With BLYP, we obtain for KAu2PO4 (I-42m) a density of states within about 0.2 eV of the Fermi energy of 0.071 states/eV per atom.

With r2SCAN, we obtain for Mn4ZnGaN2 (P-6m2) a lattice parameter a of 2.851 Å, a c of 12.89 Å, a crystallographic density Dx of 7.008 g/cm3 and an avg. NN distance rNN of 2.154 Å.

With r2SCAN-L, we obtain for Zr4CrFe3 (P4/mmm, #123) (on the lattice of Ti4CrFe3) a density of states within about 0.2 eV of the Fermi energy of 0.667 states/eV per atom.

With MACE-MPA-0 (machine-learned potential), we obtain for Mg6Ni2Ag (P-3m1, #164) an E_form of -0.08 eV per atom.